Fm-3m LiCl(100) on P-3m1 HfS2(0001) was studied in r2SCAN+rVV10, where its work of separation equals 0.211 J/m2, its shortest nearest-neighbor distance across the interface equals 3.33 Å and its interface dipole equals -0.0310 eV.
Within r2SCAN+rVV10, cubic TiC(100) with a rhombohedral Ti2O3(11-20) overlayer is found to have a work of separation of 2.50 J/m2, a shortest nearest-neighbor distance across the interface of 2.02 Å and a Φ(Ti2O3) − Φ(TiC) of -0.918 eV.
hexagonal YSF(10-10) with a face-centered cubic Au(100) overlayer was studied in r2SCAN+rVV10 (remark: this method failed a lab check: work of separation), where its work of separation equals 0.593 J/m2.
body-centered cubic Li(100) with a body-centered cubic Na(100) overlayer was studied in r2SCAN+rVV10, where its work of separation equals 0.535 J/m2, its shortest nearest-neighbor distance across the interface equals 2.94 Å and its Φ(Na) − Φ(Li) equals -0.361 eV.
Within r2SCAN+rVV10, cubic BeSe(110) with a body-centered cubic Li(110) overlayer (remark: this method failed a lab check: work of separation) is found to have a work of separation of 0.787 J/m2.
orthorhombic Pd7Se4(110) with a bct In(001) overlayer, coincidence cell 4 was studied in r2SCAN+rVV10, where its work of separation equals 2.19 J/m2, its shortest nearest-neighbor distance across the interface equals 2.61 Å and its Φ(In) − Φ(Pd7Se4) equals -0.749 eV.
Within r2SCAN+rVV10, orthorhombic BaMgF4(010) with a body-centered cubic Nb(110) overlayer (remark: this method failed a lab check: work of separation) is found to have a work of separation of 0.619 J/m2.
chalcopyrite-type ZnSnSb2(101) with a hexagonal C(0001) overlayer was studied in r2SCAN+rVV10 (remark: this method failed a lab check: work of separation), where its work of separation equals 0.151 J/m2.
Within r2SCAN+rVV10, rhombohedral InBO3(10-14) with a t-ZrO2(001) overlayer is found to have a work of separation of 1.15 J/m2, a shortest nearest-neighbor distance across the interface of 2.11 Å and an interface dipole of 0.372 eV.
cubic CoAl(110) with a tetragonal WSi2(110) overlayer was studied in r2SCAN+rVV10, where its work of separation equals 4.28 J/m2, its shortest nearest-neighbor distance across the interface equals 2.29 Å and its Φ(WSi2) − Φ(CoAl) equals -0.701 eV.
tetragonal Ag2BaGeS4(100) with a full-Heusler Co2FeSi(111) overlayer was studied in r2SCAN+rVV10 (remark: this method failed a lab check: work of separation), where its work of separation equals 2.08 J/m2.
Within r2SCAN+rVV10, rhombohedral InGaZnO4(11-20) with a cubic TiC(100) overlayer (remark: this method failed a lab check: work of separation) is found to have a work of separation of 1.67 J/m2.
Within r2SCAN+rVV10, face-centered cubic Al(100) with a cubic MgPd(110) overlayer, coincidence cell 4 is found to have a work of separation of 2.53 J/m2, a shortest nearest-neighbor distance across the interface of 2.44 Å and a Φ(MgPd) − Φ(Al) of -0.155 eV.
Within r2SCAN+rVV10, bixbyite Lu2O3(100) with a hexagonal CdSe(11-20) overlayer is found to have a work of separation of 1.13 J/m2, a shortest nearest-neighbor distance across the interface of 2.08 Å and an interface dipole of 1.48 eV.
P63/mmc Er(0001) on Fm-3m LaMg3(111) was studied in r2SCAN+rVV10, where its work of separation equals 2.04 J/m2, its shortest nearest-neighbor distance across the interface equals 2.99 Å and its Φ(Er) − Φ(LaMg3) equals -0.296 eV.
Within r2SCAN+rVV10, fcc Cu(111) with an orthorhombic HfSi(001) overlayer, coincidence cell 2 is found to have a work of separation of 3.15 J/m2, a shortest nearest-neighbor distance across the interface of 2.26 Å and a Φ(HfSi) − Φ(Cu) of -1.15 eV.
rhombohedral MgAl2Se4(0001) with a cuprite Cu2O(111) overlayer was studied in r2SCAN+rVV10, where its work of separation equals 0.593 J/m2, its shortest nearest-neighbor distance across the interface equals 1.84 Å and its interface dipole equals 0.848 eV.
Within r2SCAN+rVV10, the In(101)–TaN-terminated ε-TaN-type TaN(0001) interface is found to have a work of separation of 1.34 J/m2, an effective work of adhesion min(W_sep, 2γ_metal) of 1.03 J/m2, a contact angle of 0 ° and an interlayer distance at the interface of 2.27 Å.
Within r2SCAN+rVV10, B1 LuN(100) with a tetragonal Ga2AsP(001) [zincblende (100)] overlayer, coincidence cell 2 is found to have a work of separation of 1.31 J/m2, a shortest nearest-neighbor distance across the interface of 2.00 Å and an interface dipole of 1.58 eV.
Within r2SCAN+rVV10, cubic BaSnO3(100) with a tetragonal Cu2HgSiTe4(001) overlayer is found to have a work of separation of 0.853 J/m2, a shortest nearest-neighbor distance across the interface of 1.95 Å and an interface dipole of -0.508 eV.
Within r2SCAN+rVV10, rhombohedral Sr3P2O8(0001) with an InSe(0001) (P63/mmc) overlayer is found to have a work of separation of 0.264 J/m2, a shortest nearest-neighbor distance across the interface of 3.26 Å and an interface dipole of 0.348 eV.
cubic ScAuSn(100) with a hexagonal AuSn(10-11) overlayer was studied in r2SCAN+rVV10 (remark: this method failed a lab check: work of separation), where its work of separation equals 2.04 J/m2.
tetragonal Ca4As2O(001) with a tetragonal HgCdTe2(001) [zincblende (100)] overlayer was studied in r2SCAN+rVV10, where its work of separation equals 0.739 J/m2, its shortest nearest-neighbor distance across the interface equals 2.66 Å and its interface dipole equals 1.35 eV.
Within r2SCAN+rVV10, orthorhombic CsO(013) with a hexagonal CdS(10-10) overlayer, coincidence cell 2 is found to have a work of separation of 0.285 J/m2, a shortest nearest-neighbor distance across the interface of 3.51 Å and an interface dipole of 3.27 eV.
Within r2SCAN+rVV10, fcc Cu(100) with a Td-TaIrTe4(001) overlayer, coincidence cell 3 is found to have a work of separation of 1.09 J/m2, a shortest nearest-neighbor distance across the interface of 2.46 Å and a Φ(TaIrTe4) − Φ(Cu) of -0.0902 eV.
tetragonal CuGaTe2(103) with a face-centered cubic Rh(100) overlayer was studied in r2SCAN+rVV10 (remark: this method failed a lab check: work of separation), where its work of separation equals 3.04 J/m2.
Within r2SCAN+rVV10, Im-3m Na(110) on Pbcn V2C(010), fit 3 is found to have a work of separation of 1.32 J/m2, a shortest nearest-neighbor distance across the interface of 2.52 Å and a Φ(Na) − Φ(V2C) of -0.862 eV.
Within r2SCAN+rVV10, cubic PbF2(111) with a rhombohedral Bi2Se3(0001) overlayer is found to have a work of separation of 0.358 J/m2, a shortest nearest-neighbor distance across the interface of 3.38 Å and an interface dipole of -0.186 eV.
Pm-3m ScRh3(100) on P63/mcm Zr5Ge3(10-10), fit 2 was studied in r2SCAN+rVV10, where its work of separation equals 5.05 J/m2, its shortest nearest-neighbor distance across the interface equals 2.48 Å and its Φ(ScRh3) − Φ(Zr5Ge3) equals 1.37 eV.
Within r2SCAN+rVV10, Cmcm TiSi2(010) on R-3m AgScO2(01-12) (remark: this method failed a lab check: work of separation) is found to have a work of separation of 1.67 J/m2.
Within r2SCAN+rVV10, cubic TaC(100) with a body-centered cubic Nb(110) overlayer is found to have a work of separation of 4.03 J/m2, a shortest nearest-neighbor distance across the interface of 2.19 Å and a Φ(Nb) − Φ(TaC) of 1.08 eV.
Within r2SCAN+rVV10, body-centered cubic W(111) with a 3C-Ag(111) overlayer, coincidence cell 3 is found to have a work of separation of 2.78 J/m2, a shortest nearest-neighbor distance across the interface of 2.69 Å and a Φ(Ag) − Φ(W) of 0.139 eV.